Computed values

r²SCAN run on niobium indium carbide MAX phase finished: hyperbolic bandwidth = 0.00 eV, chroma √(a*² + b*²) = 6, CIE 1976 lightness (L*) = 74, a* = 2, colour coordinate b* = -5, plasma energy (minimum over polarisation directions) = 3.18 eV